First-principles data

At the r2SCAN+rVV10 level, PtPdSe2O6 [P-1] shows an electron effective mass of 1.49 m_e.

According to LDA, Al4PAsBiSb [Pm] (remark: doubtful: the gap is so narrow that the bands may be inverted) has an electron effective mass of 0.08 m_e.

According to rVV10, C22H12S4 [P-1] (under 3 GPa pressure) (remark: doubtful: the cell isn't fully relaxed) has an electron effective mass of 2.67 m_e.

At the r2SCAN level, AlGaIn5P7 [R3m] (-2.4% biaxial strain parallel to (0001)) shows an electron effective mass of 0.13 m_e.

At the mTASK level, Sr2Sn2SeS3 [I4/mmm] shows an electron effective mass of 0.12 m_e.

According to TASK, CIP [Pmmn] has an electron effective mass of 1.05 m_e.

According to HSE06, C13H11Br2N2Sb [Cm] (-0.8% biaxial strain parallel to (001)) has an electron effective mass of 2.95 m_e.

According to r2SCAN, Cu4La4O4SSe3 [P4mm] (uniaxial strain ε = -0.8% along [110]) has an electron effective mass of 0.58 m_e.